Computed values

Crystal, Symmetry, System, Functional, Remark, ¹⁷⁷Hf principal hyperfine coupling constant (smallest in magnitude) [MHz], Intermediate-magnitude principal value of the ¹⁷⁷Hf hyperfine tensor [MHz], ¹⁷⁷Hf HFC principal value Aii (greatest in magnitude) [MHz]
monoclinic HfO2, -, "Hf interstitial, charge +3, spin 1/2, about C1 symmetry, nucleus: Hf with 7 O at 2.00 to 2.33 Å and 1 Hf at 2.56 Å, 2.56 Å from the atom with the most spin", HSE06, "hardly checked against measurements for such a metal; the orbital term is left out, and may be large; the isotropic part lacks core polarization", 3.48, 6.72, 47.4
ordered Hf0.5Zr0.5O2, "Pc, monoclinic", "oxygen divacancy (V_O–V_O), polar orthorhombic phase, Hf and Zr in alternate (001) planes, charge +1, spin 1/2, on the O site with 1 Hf and 2 Zr at a mean 2.11 Å and the O site with 2 Hf and 2 Zr at a mean 2.19 Å, about C1 symmetry, nucleus: Hf with 7 O at 2.04 to 2.26 Å, 6.5 Å from the atom with the most spin", HSE06, the isotropic part lacks core polarization, 10.3, 10.7, 11.5
zircon-type HfSiO4, -, "N–H defect pair (N_O–H_i), charge -1, spin 1/2, about C1 symmetry, nucleus: Hf with 8 O at 2.18 to 2.31 Å, with the most spin", HSE06, "hardly checked against measurements for such a metal; this charge is never the stable one; the orbital term is left out, and may be large; the isotropic part lacks core polarization", -111, -113, -170